First-principles data

PBEsol gives the (100) surface of U2SbN2 [I4/mmm] (7.6 Å film) a surface energy of 1.42 J/m^2.
EAM (force field) predicts that a (1 1 0)-oriented surface of cubic AlCuNiCo [#216] (d_slab = 4.0 Å) has a surface energy of 1.43 J/m^2.
r²SCAN+rVV10 gives the (100) surface of Sr2NiH5 [I4mm] (7.8 Å film) a surface energy of 0.88 J/m^2.
PET-OMAD-S (machine-learned potential) gives a (1 0 1)-oriented surface of tetragonal Ga₂CuTe₄ [#121] (d_slab = 15.5 Å) a surface energy of 0.42 J/m^2.
MACE-MPA-0 (machine-learned potential) predicts that a (1 0 1)-oriented surface of tetragonal Mn₅Nb₄Ta [#123] (d_slab = 8.9 Å) has a surface energy of 2.61 J/m^2.
PBEsol+U predicts that the (110) surface of K2NiF6 [Fm-3m] (5.7 Å film) has a surface energy of 0.24 J/m^2.
vdW-DF-cx gives a (1 0 0)-oriented surface of tetragonal FeRuLaSi₂ [#119] (d_slab = 8.2 Å) (remark: doubtful: it includes the strain energy of another functional's geometry) a surface energy of 2.23 J/m^2.
PET-OMat-S+D3(BJ) (machine-learned potential) gives a (0 0 1)-oriented surface of orthorhombic YbCsI₃ [#62] (d_slab = 16.6 Å) a surface energy of 0.31 J/m^2.
WC predicts that a (0 0 1)-oriented surface of orthorhombic Pt₂W [#63] (d_slab = 6.8 Å) (remark: doubtful: it includes the strain energy of another functional's geometry) has a surface energy of 2.40 J/m^2.
PBEsol gives a (0 1 0)-oriented surface of monoclinic CoSrTeO₅ [#15] (d_slab = 9.4 Å) a surface energy of 1.42 J/m^2.
r2SCAN gives a (1 0 0)-oriented surface of tetragonal AlGa₄As₅ [#82] (d_slab = 4.5 Å) (remark: doubtful: it includes the strain energy of another functional's geometry) a surface energy of 1.25 J/m^2.
r2SCAN gives a (0 1 0)-oriented surface of orthorhombic MoWGe₄ [#65] (d_slab = 12.3 Å) a surface energy of 1.61 J/m^2.